monoclinic hafnium oxide (P2_1/c, No. 14), Ir(Hf) defect, charge -2, spin 1/2, about C1 symmetry, nucleus: Ir with 4 O at 1.93 to 2.08 Å and 1 Hf at 2.85 Å, part of the defect and with the most spin by HSE06 (remark: transition-metal guests' couplings missed their lab check; this charge is never the stable one; much of the isotropic part may be the PAW potential's error; the PAW potential made test molecules' isotropic parts too large; the orbital term is left out, and may be large; the isotropic part lacks core polarization; in a test radical the isotropic part was over 25% off the all-electron value) → isotropic hyperfine constant a_iso of iridium-193 -38.8 MHz
zinc-blende GaAs (F-43m), Ir on Ga's site, charge +1, spin 1/2, about C3v symmetry, nucleus: Ir with 4 As at 2.38 to 2.40 Å, part of the defect and with the most spin by HSE06 (remark: transition-metal guests' couplings missed their lab check; sensitive to the k-mesh; much of the isotropic part may be the PAW potential's error; the PAW potential made test molecules' isotropic parts too large; the orbital term is left out, and may be large; the isotropic part lacks core polarization; in a test radical the isotropic part was over 25% off the all-electron value) → isotropic hyperfine constant a_iso of iridium-193 -33.9 MHz